Computed values

HSE06 hybrid DFT predicts that Cu4SO3 in I-42m has an average DOS within approximately ±0.4 eV of the Fermi level of 0.381 states/eV per atom, a highest phonon frequency at q = 0 for the cell used in the calculation of 492.9 cm⁻¹ and a formation energy referenced to the P42/mmc phases of CuO and CuS of 73.78 meV per atom.
HSE06 hybrid DFT predicts that Ge9 Pb7 in P3m1 (using the Sn<sub>7</sub>Ge<sub>9</sub> cell parameters) has an average DOS within approximately ±0.4 eV of the Fermi level of 0.157 states/eV per atom.
r2SCAN meta-GGA gives Ta2Mn2IrRh3 in Fmmm (remark: doubtful: it relaxed to a cell whose proportions differ from the given one's by over 8%) an average DOS within approximately ±0.4 eV of the Fermi level of 0.486 states/eV per atom, a DOS spin polarization near E<sub>F</sub> of -55.07 %, a modulus of rigidity (Hill average) of 96.92 GPa, a Young's modulus E in the Hill approximation of 255.2 GPa, a highest phonon frequency at q = 0 for the cell used in the calculation of 249.1 cm⁻¹ and a maximum local spin moment of 3.816 μ_B.
r²SCAN+SOC predicts that ordered Ca<sub>4</sub>Sn<sub>0.5</sub>Ge<sub>0.5</sub>P in I4/mmm (P = 2 GPa) has an average DOS within approximately ±0.4 eV of the Fermi level of 0.351 states/eV per atom.
r2SCAN meta-GGA gives Ag1 Ca10 Cu1 in I4/mmm an average DOS within approximately ±0.4 eV of the Fermi level of 0.974 states/eV per atom.
r2SCAN meta-GGA predicts that ordered Zr<sub>1.5</sub>Ti<sub>0.5</sub>FeAl<sub>3</sub> in R3m (remark: doubtful) has an average DOS within approximately ±0.4 eV of the Fermi level of 0.703 states/eV per atom, a DOS spin polarization near E<sub>F</sub> of 4.43 %, a modulus of rigidity (Hill average) of 85.18 GPa, a Young's modulus E in the Hill approximation of 207.3 GPa, a highest phonon frequency at q = 0 for the cell used in the calculation of 489.2 cm⁻¹ and a maximum local spin moment of 2.611 μ_B.
HSE06 hybrid DFT predicts that Ga2 N6 Sc1 Zr3 in C2/m has an average DOS within approximately ±0.4 eV of the Fermi level of 0.210 states/eV per atom, a highest phonon frequency at q = 0 for the cell used in the calculation of 603.1 cm⁻¹ and a formation energy referenced to the P4/mmm phases of ScZrN<sub>2</sub> and GaZrN<sub>2</sub> of 18.27 meV per atom.
r²SCAN-L gives ordered ZrS<sub>0.5</sub>Se<sub>1.25</sub>Te<sub>0.25</sub> in P3m1 an average DOS within approximately ±0.4 eV of the Fermi level of 0.221 states/eV per atom.
r2SCAN meta-GGA predicts that F5 W1 in C2/c ((001)-plane biaxial strain: -1.2%) has an average DOS within approximately ±0.4 eV of the Fermi level of 0.550 states/eV per atom.
rMS-RPBEl gives Mo1 N6 Nb5 in P-62m an average DOS within approximately ±0.4 eV of the Fermi level of 0.209 states/eV per atom.
r2SCAN meta-GGA gives ordered Ti<sub>2</sub>BiSb<sub>2.5</sub>As<sub>0.5</sub> in Amm2 ((010)-plane biaxial strain: +1.2%) an average DOS within approximately ±0.4 eV of the Fermi level of 0.402 states/eV per atom, an E<sub>strain</sub> of 3.529 meV per atom and a direction-averaged in-plane stress σ<sub>ip</sub> (positive for tension) of 2.100 GPa.
DFT (PBEsol) predicts that Ba1 Cd1 Mg1 Sb2 in F222 has an average DOS within approximately ±0.4 eV of the Fermi level of 0.101 states/eV per atom, a highest phonon frequency at q = 0 for the cell used in the calculation of 233.3 cm⁻¹ and a formation energy referenced to the I4/mmm phases of BaMg<sub>2</sub>Sb<sub>2</sub> and BaCd<sub>2</sub>Sb<sub>2</sub> of -14.37 meV per atom.
optB86b-vdW predicts that In1 Nb1 Ti2 in Cmmm has an average DOS within approximately ±0.4 eV of the Fermi level of 1.115 states/eV per atom.
DFT (PBEsol) gives Co3 Mo2 Ti3 V3 W1 in Imm2 an average DOS within approximately ±0.4 eV of the Fermi level of 0.792 states/eV per atom, a modulus of rigidity (Hill average) of 99.71 GPa, a Young's modulus E in the Hill approximation of 259.6 GPa, a highest phonon frequency at q = 0 for the cell used in the calculation of 320.1 cm⁻¹, a formation energy referenced to the F-43m phases of TiVMoCo and TiVWCo of 0.147 meV per atom and a ν (Hill average) of 0.302.
optB88-vdW predicts that ordered PtSSe<sub>0.5</sub>Te<sub>0.5</sub> in Pm has an average DOS within approximately ±0.4 eV of the Fermi level of 0.265 states/eV per atom.
DFT (PBEsol) predicts that Ag1 Mg2 Si4 Sr2 Zn3 in Cm has an average DOS within approximately ±0.4 eV of the Fermi level of 0.262 states/eV per atom and a formation energy referenced to the P-3m1 phases of SrMgAg<sub>2</sub>Si<sub>2</sub> and SrMgZn<sub>2</sub>Si<sub>2</sub> of -1.781 meV per atom.
DFT-LDA gives ordered Ba<sub>2</sub>Mg<sub>0.5</sub>Zn<sub>1.5</sub>Al in Cm an average DOS within approximately ±0.4 eV of the Fermi level of 0.672 states/eV per atom and a formation energy referenced to the Immm phases of Ba<sub>2</sub>Zn<sub>2</sub>Al and Ba<sub>2</sub>Mg<sub>2</sub>Al of 5.243 meV per atom.
r²SCAN+SOC predicts that Au1 Ir4 Pd1 Zn6 in I4/mmm (uniaxially strained by +2% along [001]) has an average DOS within approximately ±0.4 eV of the Fermi level of 0.458 states/eV per atom, an E<sub>strain</sub> of 2.057 meV per atom and a stress along the uniaxial loading direction (positive for tension) of 2.161 GPa.
GFN1-xTB (tight binding) gives 1T-NbS<sub>2</sub> in P-3m1 (remark: doubtful: it relaxed to a cell whose proportions differ from the given one's by over 8%) an average DOS within approximately ±0.4 eV of the Fermi level of 0.942 states/eV per atom and a highest phonon frequency at q = 0 for the cell used in the calculation of 354.9 cm⁻¹.
r²SCAN+rVV10 gives ordered GeS<sub>0.75</sub>Se<sub>0.75</sub>Te<sub>0.5</sub> in P3m1 an average DOS within approximately ±0.4 eV of the Fermi level of 0.365 states/eV per atom.
r2SCAN meta-GGA gives Ag1 Si3 Sr1 in Fmm2 an average DOS within approximately ±0.4 eV of the Fermi level of 0.235 states/eV per atom.
DFT (PBEsol) predicts that Al2 Co3 V1 in P4/mmm has an average DOS within approximately ±0.4 eV of the Fermi level of 0.786 states/eV per atom, a DOS spin polarization near E<sub>F</sub> of 38.34 %, a highest phonon frequency at q = 0 for the cell used in the calculation of 380.4 cm⁻¹ and a maximum local spin moment of 0.698 μ_B.
optB86b-vdW predicts that Cu2 Ga1 Ni3 in P2/m has an average DOS within approximately ±0.4 eV of the Fermi level of 0.692 states/eV per atom.
rev-vdW-DF2 predicts that Pt1 Se2 Te2 Zr1 in Pm has an average DOS within approximately ±0.4 eV of the Fermi level of 0.231 states/eV per atom.
GAM gives Sr2Ru4Ge2AsP in Amm2 an average DOS within approximately ±0.4 eV of the Fermi level of 0.475 states/eV per atom and a formation energy referenced to the I4mm phases of SrRu<sub>2</sub>GeP and SrRu<sub>2</sub>GeAs of -1.524 meV per atom.
optPBE-vdW gives Ba3 Ga2 Pd3 Si1 Zn3 in Cm an average DOS within approximately ±0.4 eV of the Fermi level of 0.627 states/eV per atom.
HSE06 hybrid DFT predicts that NaLi2Se9 in Imm2 has an average DOS within approximately ±0.4 eV of the Fermi level of 0.234 states/eV per atom.
DFT-LDA gives Al4 Si1 Zn1 in I4<sub>1</sub>/amd an average DOS within approximately ±0.4 eV of the Fermi level of 0.384 states/eV per atom.
DFT (PBEsol) gives C1 Fe1 N2 in R-3m (using the MnCN<sub>2</sub> cell parameters) an average DOS within approximately ±0.4 eV of the Fermi level of 0.578 states/eV per atom, a highest phonon frequency at q = 0 for the cell used in the calculation of 1982 cm⁻¹ and a maximum local spin moment of 3.348 μ_B.
HSE12s predicts that Co6 Ga1 Ge4 Zn1 in P6/mmm (remark: doubtful: the cell isn't fully relaxed) has an average DOS within approximately ±0.4 eV of the Fermi level of 0.353 states/eV per atom, a DOS spin polarization near E<sub>F</sub> of -15.86 % and a maximum local spin moment of 2.056 μ_B.
DFT (PBEsol) gives Hf1 N2 Sc2 in Immm an average DOS within approximately ±0.4 eV of the Fermi level of 0.463 states/eV per atom and a highest phonon frequency at q = 0 for the cell used in the calculation of 549.2 cm⁻¹.
r²SCAN+SOC gives Al2 C4 Mo3 V3 in P-3m1 an average DOS within approximately ±0.4 eV of the Fermi level of 0.659 states/eV per atom.